crystal  space group  method  bulk modulus [GPa]
Ca<sub>2</sub>SbBr  P4/mmm  MACE-MPA-0 (machine-learned potential)  36
RuIr<sub>2</sub>CuAl<sub>4</sub>  P4mm  DFT-PBEsol  203
ordered Zr<sub>0.75</sub>Ti<sub>0.25</sub>AuAl  C2/m  PET-OMat-S (machine-learned potential)  116
Sc<sub>2</sub>GeSb  R-3m  DFT-PBEsol  75
MoW2Ru9  P-3m1  PET-MAD-S 1.6 (machine-learned potential)  258
ordered AuAlS<sub>1.5</sub>Se<sub>0.5</sub>  C2  DFT-PBEsol  51
NiCu<sub>2</sub>Al  P4/mmm  PET-OMat-S (machine-learned potential)  151
Pb2CaMoO6  C2/m  SevenNet-0+D3(BJ) (machine-learned potential)  100
In<sub>3</sub>Al<sub>3</sub>P<sub>5</sub>Sb  P3m1  DFT-PBEsol  67
Ra3SrTe4  Cmmm  DFT-PBEsol  31
NiAl2S4  C2/m  r2SCAN+rVV10  45
Al<sub>6</sub>As<sub>5</sub>Sb  P-4m2  DFT-PBEsol  68
Mo<sub>2</sub>IrCuAl<sub>2</sub>  F222  PET-OMAD-S (machine-learned potential)  196
PdPt2TeS5  Cm  rVV10  44
Sc<sub>2</sub>InYN<sub>4</sub>  P2/m  DFT-PBEsol  190
ordered Hg<sub>0.2</sub>Zn<sub>0.8</sub>Te<sub>0.2</sub>S<sub>0.8</sub>  P1  PET-OMAD-S (machine-learned potential)  65